Computed values

Ta2SeS4 (C2/m); MACE-MPA-0 (machine-learned potential) (remark: doubtful: it includes the strain energy of another functional's geometry); Ta2S5–Ta2Se5 mixing energy (C2/m endmembers as reference) 22.44 meV atom⁻¹
Ta2Se4S (Cm); MACE-MPA-0 (machine-learned potential) (remark: doubtful: it includes the strain energy of another functional's geometry); Ta2S5–Ta2Se5 mixing energy (C2/m endmembers as reference) 3.421 meV atom⁻¹